First-principles data

When the (11-20) surface of ScAlN2 [P3m1] (10.0 Å film) is calculated with revPBE, the electron affinity is 1.9 eV.

When a sheet of 1T-SnSe2 [P-3m1] (2 layers) is calculated with r²SCAN, the electron affinity is 5.3 eV. As measured, SnSe2 (P-3m1) has an electron affinity of 5.18 eV (n-type).

We ran HSE06@PBE on Ga2AlSb3 (11-20) [P3m1] (film thickness 8.8 Å) and found that its electron affinity is 3.7 eV.

When NaInSe2 (11-20) [R-3m] (film thickness 7.9 Å) is calculated with HSE, the electron affinity is 3.3 eV.

We ran r²SCAN on a 2D slab of HfZrS3Te and found that its electron affinity is 5.1 eV.

When a 2D slab of In3GaSe4 [Cm] (N = 2 layers) is calculated with HSE06@PBE (remark: doubtful), the electron affinity is 4.2 eV.

We ran r²SCAN+rVV10 on a 2D slab of VMoO5 [P4/n] (N = 2 layers) and found that its electron affinity is 5.8 eV.

We ran GGA-PBEsol on LiNbS3 (11-20) [R3c] (film thickness 12.6 Å) and found that its electron affinity is 5.2 eV.

We ran GGA-PBE on sulfur at the selenium position (S_Se) in a sheet of GeSe (substituted fraction x = 1/18) and found that its electron affinity is 3.4 eV.

We ran AM05 on wurtzite AlSb (10-10) (film thickness 15.0 Å) and found that its electron affinity is 3.6 eV. Measurements on AlSb (zincblende, F-43m) find an electron affinity of 3.65 eV.

We ran GGA-PBE on Mg2SSe (11-20) [R-3m] (film thickness 7.5 Å) and found that its electron affinity is 3.6 eV.

We ran HSE06@PBE on Cd2ZnTe3 (1 1 0) [Cmc21] (film thickness 8.8 Å) and found that its electron affinity is 3.3 eV.

When neutral antisite sulfur on the tungsten sublattice (S_W) in a sheet of WS2 (36-atom supercell) is calculated with HSE, the electron affinity is 4.7 eV.

We ran PW91 on In3P2Sb (1 0 0) [I-4m2] (film thickness 8.6 Å) and found that its electron affinity is 4.0 eV.

We ran PBE+D3(BJ)+SOC on antifluorite Li2Te (1 1 1) (film thickness 14.9 Å) and found that its electron affinity is 1.7 eV.

We ran PBE0@PBE on GeSiO4 (0 0 1) [P21/c] (film thickness 9.3 Å) and found that its electron affinity is 3.7 eV.